DFT results

Within r2SCAN, cubic In1 N1 Y3 (Pm-3m, no. 221) (remark: doubtful: two programs disagree under PBEsol) is found to have a density of electronic states g(E) within roughly 0.2 eV on either side of the Fermi level of 0.397 states/eV per atom.